First-principles data

- TaNbCN (space group P3m1, No. 156), fluorine dopant on a nitrogen site (F_N), 25% F doping: r2SCAN lattice parameter along the a axis 2.999 Å, unit-cell parameter c 5.828 Å, average distance from the dopant site to its 6 nearest neighbors 2.340 Å, relative change in mean atomic volume 1.699 %
- Au₂Ag₈In (space group C2/m, No. 12): r2SCAN+rVV10+SOC DOS within ~0.4 eV of EF 0.262 states/eV per atom
- Nb4VN5 (space group P-6m2), C substituting for N (site 2 of 3), 1 in 20: PBEsol DOS within ~0.4 eV of EF 0.236 states/eV per atom
- Sc₂InAl₂N₅(010) surface (space group Imm2, No. 44), 8.8 Å thick film: PBEsol electron affinity 2.72 eV
- ScAuSn, (101̄0)-cut slab, roughly 8 angstroms thick, using the ordered phase's crystallographic axes, outermost gold atoms replaced by silver: mBEEF work function Φ 4.46 eV
- Y₄Hf₂As₅P (space group Cm, No. 8): MACE-MPA-0 (machine-learned potential) formation enthalpy -1.39 eV per atom
- Sc₆In₂O (space group Fm3̄m, No. 225): PBEsol volume per atom 19.4 Å^3/atom
- TaAg₂ (space group P6/mmm, No. 191): HSE06 calculated bandgap 0.00 eV